Calculated properties

| Compound | System | Method | Remark | Distance from the Al antisite atom to the nearest other Al atom [Å] | Closest Al-Ru contact of the antisite atom [Å] | Bader atomic charge, Al antisite atom [e] | Voronoi volume of the Al antisite [Å³] |
|---|---|---|---|---|---|---|---|
| Al substituting for Ru at the coincidence interface of RuAl(110) with Ta-terminated WC-type TaN(0001) | most stable site, one antisite atom per 1.51 nm², matched at 6:10 surface cells, rotated by 24.7°, TaN strained by 1.6% and -0.5% | r2SCAN | an idealized interface, with no sites tried inside the TaN | 2.67 | 2.76 | 0.99 | 14.4 |